GaAs, interstitial nitrogen atom, in its lowest form at each charge
functional: hybrid DFT (HSE06)
remark: the spin is unsure
transition level above the valence band top at a hydrostatic volume change of -1.5% (+1/0): 0.056 eV
transition level above the valence band top at a hydrostatic volume change of +1.5% (+1/0): 0.074 eV
transition level above the valence band top at -2% biaxial strain in the (001) plane in the most favourable orientation (+1/0): 0.026 eV
transition level above the valence band top at -1% strain under uniaxial stress along [110] in the most favourable orientation (+1/0): 0.031 eV
transition level above the valence band top at +1% strain under uniaxial stress along [110] in the most favourable orientation (+1/0): 0.042 eV

theta-Al2O3 (C2/m), Hf on Al's site next to Hf on Al's site, in its lowest form at each charge
functional: hybrid DFT (HSE06)
remark: the supercell may bias an open shell's anisotropy; not checked against measurements
transition level above the valence band top at a hydrostatic volume change of -1.5% (+1/0): 5.196 eV
transition level above the valence band top at a hydrostatic volume change of +1.5% (+1/0): 5.243 eV
transition level above the valence band top at -2% biaxial strain in the (001) plane (+1/0): 5.356 eV
transition level above the valence band top at +2% biaxial strain in the (001) plane (+1/0): 5.097 eV
transition level above the valence band top at -1% strain under uniaxial stress along [100] (+1/0): 5.176 eV
transition level above the valence band top at +1% strain under uniaxial stress along [100] (+1/0): 5.269 eV